{"formula": "amorphous HfO2 on amorphous In2O3", "case": "added N atom (bonded to 2 In at 2.08 to 2.11 Å and 2 Hf at 2.12 to 2.20 Å; 0.3 Å into the amorphous In2O3 from the interface) at an O vacancy with 2 N in place of 2 O beside it (charge +2; 0.6 Å into the amorphous In2O3 from the interface) in a stack", "xc": "HSE", "remark": "one small model of the interface; includes a wider rearrangement of the stack", "IAO partial charge on N in the ground state [e]": -0.94}
{"formula": "Si3N4/Al0.25Ga0.75N structure with polar interfaces", "case": "N atom (bonded to 1 H at 1.02 Å and 2 Si at 1.75 to 1.81 Å; 2.7 Å from the defect's centre; 2.2 Å into the amorphous Si3N4 from the interface at the N face (000-1) of Al0.25Ga0.75N) at an N vacancy (charge -1; 3.7 Å into the amorphous Si3N4 from the interface at the N face (000-1) of Al0.25Ga0.75N) in a stack", "xc": "HSE", "remark": "one small model of the interface", "IAO partial charge on N in the ground state [e]": -0.97}